Task: estimate the PBEsol+DMFT result for tetragonal PdPtCoV(100) surface [I4̄m2, no. 119] (film thickness 5.6 Å).
Answer: largest lasting moment of a d shell in the paramagnet 1.665 μB, largest instantaneous moment of a d shell 2.465 μB and mass enhancement of the quasiparticles 2.472

Task: estimate the PBEsol+DMFT result for tetragonal MoTa₅ [P4/mmm, no. 123].
Answer: largest lasting moment of a d shell in the paramagnet 0.124 μB, largest instantaneous moment of a d shell 1.721 μB and mass enhancement of the quasiparticles 1.020

Q: What does PBEsol+DMFT give for Cr substituting for Cu (Cr_Cu) in chalcopyrite CGSe [I4̄2d, no. 122] (on 1 of 8 sublattice sites)?
A: The largest lasting moment of a d shell in the paramagnet is 4.700 μB and the largest instantaneous moment of a d shell is 4.733 μB.

Task: estimate the PBEsol+DMFT result for hexagonal Zn₃Ir₂NiLa₃ [P6̄2m, no. 189].
Answer: largest lasting moment of a d shell in the paramagnet 0.032 μB, largest instantaneous moment of a d shell 0.914 μB and mass enhancement of the quasiparticles 1.035

Task: estimate the PBEsol+DMFT result for hexagonal Sn₆Fe₆Ti [P6/mmm, no. 191] (remark: not the ground state).
Answer: largest lasting moment of a d shell in the paramagnet 1.652 μB and largest instantaneous moment of a d shell 2.239 μB

Q: What does PBEsol+DMFT give for hexagonal Fe₃ZrGe₂ [P6₃/mmc, no. 194]?
A: The largest lasting moment of a d shell in the paramagnet is 2.451 μB and the largest instantaneous moment of a d shell is 2.686 μB.

Q: What does PBEsol+DMFT give for Zn substituting for Si (Zn_Si) in Heusler-type trimanganese silicide (on 1 of 8 sublattice sites)?
A: The largest lasting moment of a d shell in the paramagnet is 2.394 μB and the largest instantaneous moment of a d shell is 2.837 μB.

Task: estimate the PBEsol+DMFT result for Fe5GaAl2 [I4/mmm].
Answer: largest lasting moment of a d shell in the paramagnet 2.161 μB and largest instantaneous moment of a d shell 2.498 μB

Task: estimate the PBEsol+DMFT result for orthorhombic Cu₃CaO₄ [Cmmm, no. 65].
Answer: largest lasting moment of a d shell in the paramagnet 0.469 μB and largest instantaneous moment of a d shell 0.912 μB

Q: What does PBEsol+DMFT give for tetragonal Ni₉Fe₂Ta [P4/mmm, no. 123]?
A: The largest lasting moment of a d shell in the paramagnet is 2.658 μB and the largest instantaneous moment of a d shell is 2.833 μB.

Task: estimate the PBEsol+DMFT result for rhombohedral CuCoLa₂O₆ [R3̄, no. 148].
Answer: largest lasting moment of a d shell in the paramagnet 1.059 μB and largest instantaneous moment of a d shell 1.571 μB

Q: What does PBEsol+DMFT give for the (10-10) surface of NiAuIn2 [P-3m1] (3.6 Å film)?
A: The largest lasting moment of a d shell in the paramagnet is 0.100 μB, the largest instantaneous moment of a d shell is 0.955 μB and the mass enhancement of the quasiparticles is 1.193.

Q: What does PBEsol+DMFT give for cubic perovskite strontium ferrate(IV) [Pm3̄m, no. 221]?
A: The largest lasting moment of a d shell in the paramagnet is 3.705 μB and the largest instantaneous moment of a d shell is 3.872 μB.

Task: estimate the PBEsol+DMFT result for a neutral Ca vacancy in CaB2NbO6 [R-3] (40-atom cell).
Answer: largest lasting moment of a d shell in the paramagnet 0.090 μB and largest instantaneous moment of a d shell 1.296 μB

Task: estimate the PBEsol+DMFT result for a neutral Ir vacancy (V_Ir) in rhombohedral IrFe₃ [R3̄m, no. 166] (32 atoms per supercell).
Answer: largest lasting moment of a d shell in the paramagnet 2.394 μB and largest instantaneous moment of a d shell 2.706 μB

Q: What does PBEsol+DMFT give for Se substituting for P (site 1 of 4) in CrSi4P4 [P1] (1 in 16)?
A: The largest lasting moment of a d shell in the paramagnet is 2.157 μB and the largest instantaneous moment of a d shell is 2.681 μB.

Task: estimate the PBEsol+DMFT result for Sr substituting for K (Sr_K) in orthorhombic TiAg₂K₂Se₄ [C222, no. 21] (on 1 of 8 sublattice sites).
Answer: largest lasting moment of a d shell in the paramagnet 0.470 μB and largest instantaneous moment of a d shell 1.522 μB

Task: estimate the PBEsol+DMFT result for a sheet of orthorhombic MoTaS₄ [Pmma, no. 51] (2L).
Answer: largest lasting moment of a d shell in the paramagnet 0.146 μB, largest instantaneous moment of a d shell 1.747 μB and mass enhancement of the quasiparticles 1.066

Q: What does PBEsol+DMFT give for Ga substituting for Co (Ga_Co) (site 2 of 2) in C14 Co₂Ta [P6₃/mmc, no. 194] (dopant: Ga, 12.5%)?
A: The largest lasting moment of a d shell in the paramagnet is 0.333 μB and the largest instantaneous moment of a d shell is 1.513 μB.

Task: estimate the PBEsol+DMFT result for Rb6Ag3Cr3Se2Cl16 [P1] (far pair).
Answer: largest lasting moment of a d shell in the paramagnet 3.131 μB and largest instantaneous moment of a d shell 3.290 μB

Q: What does PBEsol+DMFT give for trigonal TiTl₂LiCl₆(101̄0) surface [P3̄m1, no. 164] (film thickness 11.9 Å)?
A: The largest lasting moment of a d shell in the paramagnet is 0.996 μB and the largest instantaneous moment of a d shell is 1.396 μB.

Q: What does PBEsol+DMFT give for hexagonal Zn₆TiSc₂(101̄0) surface [P6/mmm, no. 191] (film thickness 19.2 Å)?
A: The largest lasting moment of a d shell in the paramagnet is 0.659 μB, the largest instantaneous moment of a d shell is 1.873 μB and the mass enhancement of the quasiparticles is 1.263.

Task: estimate the PBEsol+DMFT result for a (110) film of SnIrHf (ca. 9 Å thick, outermost iridium exchanged for ruthenium).
Answer: largest lasting moment of a d shell in the paramagnet 0.112 μB, largest instantaneous moment of a d shell 1.463 μB and mass enhancement of the quasiparticles 1.052

Task: estimate the PBEsol+DMFT result for a neutral N vacancy (Vac_N) (next to 4 V and 2 W) in orthorhombic W₂V₂CN₃ [Fmm2, no. 42] (24 atoms per supercell).
Answer: largest lasting moment of a d shell in the paramagnet 0.363 μB and largest instantaneous moment of a d shell 1.763 μB